DFT results

the copper zinc oxide CuZnO2 [#12] was studied in DFT-r2SCAN, where its maximum local magnetic moment equals 0.62 μ_B.